Computed values

| crystal | space group | case | method | remark | minimum N-O bond distance at the defect site [Å] |
|---|---|---|---|---|---|
| hafnium zirconate (HfZrO₄) | Pc | complex formed by Ga on the Hf site and N on the O site, polar orthorhombic phase, Hf and Zr in alternate (001) planes, charge +3, at a 3-fold site of O, C1 symmetry | HSE06 at r2SCAN's lattice | further local modes may be missing | 1.292 |